First-principles data

At the one-shot HSE06 on r2SCAN+rVV10 orbitals and geometries level, a free-standing (001) slab of antipolar orthorhombic (Pbca) HfO2 with 6 cation layers (indexed on a 10.0 × 5.2 × 5.0 Å cell, clean surfaces, 1 Ti substituting for Hf per 52 Å² cell, dopants in the surface cation layer) (remark: not checked against measurements) shows a solution energy E_sol referenced to rutile-phase TiO2 and monoclinic HfO2 of -0.669 eV per Ti.